Computed values

## InGaZnO₄ quenched into the amorphous state at 270 K ps⁻¹, O atom (of a hydroxyl; neighbours In at 2.17 Å (which has 6 O), In at 2.19 Å (3 O); H at 1.048 Å; 1.05 Å from the defect) at interstitial H (charge -1; as a hydroxyl; nearest metals Ga at 2.2 Å, In at 2.6 Å, In at 2.6 Å, Zn at 2.9 Å and In at 3.4 Å)
r2SCAN results
remark: not checked against measurements; a learned potential made the glass; it may ionize in a larger cell; metals trap two of the electrons, and in HSE06 such forms are almost never as stable as charge +1; without the cell's charged background, about 0.2 eV higher per unit of positive charge; with the core hole its sign may differ
initial-state O 1s core-level binding energy shift relative to the O average in the defect-free film: -0.11 eV
initial-state ΔBE(O 1s) vs. the same atom without the defect: 0.00 eV

## amorphous 4:1:1 indium-gallium-zinc oxide, O atom (bonded to 4 In; 2.34 Å from the defect) at an O vacancy (charge +2; the missing O was bonded to 3 In and 1 Ga; nearest metals Ga at 1.6 Å, In at 2.1 Å, In at 2.5 Å, In at 2.8 Å and In at 3.3 Å)
r2SCAN results
remark: not checked against measurements; a learned potential made the glass; without the cell's charged background, about 0.2 eV higher per unit of positive charge; with the core hole its sign may differ
initial-state O 1s core-level binding energy shift relative to the O average in the defect-free film: 0.13 eV
initial-state ΔBE(O 1s) vs. the same atom without the defect: -0.04 eV

## amorphous In-Ga-Zn oxide (In:Ga:Zn = 1:1:2), O atom (of a hydroxyl; neighbours Ga at 1.90 Å (which has 4 O), Zn at 2.07 Å (5 O); H at 0.978 Å; 0.98 Å from the defect) at interstitial H (charge +1; as a hydroxyl; nearest metals Ga at 2.4 Å, Zn at 2.6 Å, Zn at 2.8 Å, Ga at 2.8 Å and In at 3.0 Å)
r2SCAN results
remark: not checked against measurements; a learned potential made the glass; without the cell's charged background, about 0.2 eV higher per unit of positive charge; with the core hole its sign may differ
initial-state O 1s core-level binding energy shift relative to the O average in the defect-free film: 1.19 eV
initial-state ΔBE(O 1s) vs. the same atom without the defect: 1.63 eV

## amorphous In2O3, O atom (bonded to 4 In; to 3 In without the defect; 2.83 Å from the defect) at an O vacancy holding two H (charge 0; as two H on metals; the missing O was bonded to 4 In; nearest metals In at 2.0 Å, In at 2.1 Å, In at 2.9 Å, In at 3.2 Å and In at 3.6 Å)
r2SCAN results
remark: not checked against measurements; a learned potential made the glass; the structure isn't a minimum in HSE06; with the core hole its sign may differ
initial-state O 1s core-level binding energy shift relative to the O average in the defect-free film: 0.22 eV
initial-state ΔBE(O 1s) vs. the same atom without the defect: 0.28 eV

## amorphous 1:2:1 indium-gallium-zinc oxide, O atom (neighbours Zn at 1.90 Å (which has 4 O), Ga at 1.98 Å (5 O), In at 2.16 Å (5 O), In at 2.26 Å (5 O); 2.76 Å from the defect) at an O vacancy holding one H (charge -1; as H on metal; the missing O was bonded to 2 In and 1 Ga; nearest metals Ga at 1.6 Å, In at 1.9 Å, In at 2.3 Å, In at 3.2 Å and Zn at 3.3 Å)
r2SCAN results
remark: not checked against measurements; a learned potential made the glass; metals trap two of the electrons, and in HSE06 such forms are almost never as stable as charge +1; without the cell's charged background, about 0.2 eV higher per unit of positive charge; with the core hole its sign may differ
initial-state O 1s core-level binding energy shift relative to the O average in the defect-free film: -0.15 eV
initial-state ΔBE(O 1s) vs. the same atom without the defect: -0.54 eV

## amorphous In-Ga-Zn oxide (In:Ga:Zn = 1:3:2), O atom (bonded to 2 In, 1 Ga and 1 Zn; 3.58 Å from the defect) at interstitial H (charge -1; as a hydroxyl; nearest metals Zn at 2.6 Å, Ga at 2.6 Å, Ga at 2.7 Å, In at 3.3 Å and In at 3.3 Å)
r2SCAN results
remark: not checked against measurements; a learned potential made the glass; metals trap two of the electrons, and in HSE06 such forms are almost never as stable as charge +1; without the cell's charged background, about 0.2 eV higher per unit of positive charge; with the core hole its sign may differ
initial-state O 1s core-level binding energy shift relative to the O average in the defect-free film: -0.36 eV
initial-state ΔBE(O 1s) vs. the same atom without the defect: -0.24 eV

## amorphous In-Zn-O with In:Zn = 1:1, O atom (bonded to 3 In and 2 Zn; to 2 In and 2 Zn without the defect; 3.39 Å from the defect) at an O vacancy holding one H (charge +1; as H on metal; the missing O was bonded to 2 In and 1 Zn; nearest metals In at 2.0 Å, Zn at 2.1 Å, In at 2.2 Å, In at 3.1 Å and Zn at 3.7 Å)
r2SCAN results
remark: not checked against measurements; a learned potential made the glass; without the cell's charged background, about 0.2 eV higher per unit of positive charge; with the core hole its sign may differ
initial-state O 1s core-level binding energy shift relative to the O average in the defect-free film: 0.33 eV
initial-state ΔBE(O 1s) vs. the same atom without the defect: -0.01 eV

## amorphous In-Zn oxide (In:Zn = 5:1), O atom (bonded to 3 In; 3.15 Å from the defect) at an O vacancy (charge 0; the missing O was bonded to 4 In; nearest metals In at 2.1 Å, In at 2.2 Å, In at 2.6 Å, In at 2.7 Å and Zn at 3.3 Å)
r2SCAN results
remark: not checked against measurements; a learned potential made the glass; the structure isn't a minimum in HSE06; with the core hole its sign may differ
initial-state O 1s core-level binding energy shift relative to the O average in the defect-free film: 0.24 eV
initial-state ΔBE(O 1s) vs. the same atom without the defect: 0.18 eV

## amorphous Ga-Zn oxide (Ga:Zn = 1:2), O atom (bonded to 4 Zn; 3.33 Å from the defect) at an O vacancy holding one H (charge -1; as H on metal; the missing O was bonded to 4 Zn; nearest metals Zn at 1.6 Å, Zn at 1.8 Å, Zn at 1.9 Å, Zn at 2.1 Å and Zn at 2.9 Å)
r2SCAN results
remark: not checked against measurements; a learned potential made the glass; it may ionize in a larger cell; metals trap two of the electrons, and in HSE06 such forms are almost never as stable as charge +1; without the cell's charged background, about 0.2 eV higher per unit of positive charge; with the core hole its sign may differ
initial-state O 1s core-level binding energy shift relative to the O average in the defect-free film: -0.21 eV
initial-state ΔBE(O 1s) vs. the same atom without the defect: -0.11 eV

## amorphous 1:1:4 indium-gallium-zinc oxide, O atom (bonded to 1 In, 1 Ga and 1 Zn; 2.84 Å from the defect) at an O vacancy holding one H (charge +1; as H on metal; the missing O was bonded to 2 Ga and 1 Zn; nearest metals Zn at 1.9 Å, Ga at 1.9 Å, Ga at 1.9 Å, Ga at 3.2 Å and Ga at 3.4 Å)
r2SCAN results
remark: not checked against measurements; a learned potential made the glass; without the cell's charged background, about 0.2 eV higher per unit of positive charge; with the core hole its sign may differ
initial-state O 1s core-level binding energy shift relative to the O average in the defect-free film: 0.31 eV
initial-state ΔBE(O 1s) vs. the same atom without the defect: 0.34 eV

## amorphous 2:1:3 indium-gallium-zinc oxide, O atom (bonded to 2 In and 1 Zn; to 3 In and 1 Zn without the defect; 3.72 Å from the defect) at interstitial H (charge -1; as a hydroxyl; nearest metals Zn at 2.4 Å, Zn at 2.6 Å, In at 2.7 Å, In at 2.7 Å and Zn at 2.8 Å)
r2SCAN results
remark: not checked against measurements; a learned potential made the glass; it may ionize in a larger cell; metals trap two of the electrons, and in HSE06 such forms are almost never as stable as charge +1; includes a lasting rearrangement of the glass; without the cell's charged background, about 0.2 eV higher per unit of positive charge; with the core hole its sign may differ
initial-state O 1s core-level binding energy shift relative to the O average in the defect-free film: -0.36 eV
initial-state ΔBE(O 1s) vs. the same atom without the defect: -0.32 eV

## amorphous In-Ga-O with In:Ga = 3:1, O atom (bonded to 3 In; 2.68 Å from the defect) at an O vacancy (charge 0; the missing O was bonded to 3 In and 1 Ga; nearest metals Ga at 1.6 Å, In at 1.9 Å, In at 2.4 Å, In at 2.5 Å and In at 3.7 Å)
r2SCAN results
remark: not checked against measurements; a learned potential made the glass; with the core hole its sign may differ
initial-state O 1s core-level binding energy shift relative to the O average in the defect-free film: -0.24 eV
initial-state ΔBE(O 1s) vs. the same atom without the defect: 0.16 eV

## amorphous 2:1:2 indium-gallium-zinc oxide, O atom (bonded to 3 In and 1 Ga; 2.56 Å from the defect) at an O vacancy holding one H (charge +1; as H on metal; the missing O was bonded to 3 In and 1 Ga; nearest metals Ga at 1.9 Å, In at 2.2 Å, In at 2.4 Å, In at 2.5 Å and Ga at 3.4 Å)
r2SCAN results
remark: not checked against measurements; a learned potential made the glass; without the cell's charged background, about 0.2 eV higher per unit of positive charge; with the core hole its sign may differ
initial-state O 1s core-level binding energy shift relative to the O average in the defect-free film: 0.19 eV
initial-state ΔBE(O 1s) vs. the same atom without the defect: 0.20 eV

## amorphous Ga-Zn-O with Ga:Zn = 1:1, O atom (bonded to 3 Ga; 2.82 Å from the defect) at interstitial H (charge -1; as H on metal; nearest metals Zn at 1.6 Å, Ga at 2.2 Å, Ga at 2.4 Å, Ga at 2.9 Å and Ga at 3.0 Å)
r2SCAN results
remark: not checked against measurements; a learned potential made the glass; usually not the lowest form at this charge; without the cell's charged background, about 0.2 eV higher per unit of positive charge; with the core hole its sign may differ
initial-state O 1s core-level binding energy shift relative to the O average in the defect-free film: -0.04 eV
initial-state ΔBE(O 1s) vs. the same atom without the defect: 0.03 eV

## amorphous In-Zn-O with In:Zn = 1:3, O atom (bonded to 1 In and 3 Zn; 3.72 Å from the defect) at interstitial H (charge -1; as a hydroxyl; nearest metals Zn at 2.4 Å, Zn at 2.4 Å, In at 2.5 Å, In at 2.6 Å and Zn at 3.4 Å)
r2SCAN results
remark: not checked against measurements; a learned potential made the glass; it may ionize in a larger cell; metals trap two of the electrons, and in HSE06 such forms are almost never as stable as charge +1; without the cell's charged background, about 0.2 eV higher per unit of positive charge; with the core hole its sign may differ
initial-state O 1s core-level binding energy shift relative to the O average in the defect-free film: -0.21 eV
initial-state ΔBE(O 1s) vs. the same atom without the defect: -0.06 eV

## amorphous Ga-Zn-O with Ga:Zn = 2:1, O atom (bonded to 2 Ga and 1 Zn; 2.68 Å from the defect) at interstitial H (charge -1; as H on metal; nearest metals Zn at 1.6 Å, Zn at 1.7 Å, Zn at 2.4 Å, Zn at 2.8 Å and Ga at 3.5 Å)
r2SCAN results
remark: not checked against measurements; a learned potential made the glass; usually not the lowest form at this charge; includes a lasting rearrangement of the glass; without the cell's charged background, about 0.2 eV higher per unit of positive charge; with the core hole its sign may differ
initial-state O 1s core-level binding energy shift relative to the O average in the defect-free film: -0.26 eV
initial-state ΔBE(O 1s) vs. the same atom without the defect: -0.11 eV